Computed values

DFT-r2SCAN gives trigonal Y2O2Se (P-3m1) a formation energy from the elements of -3.42 eV per atom.

r²SCAN+rVV10 predicts that orthorhombic MnKHO (Cmce) has a formation energy from the elements of -1.13 eV per atom.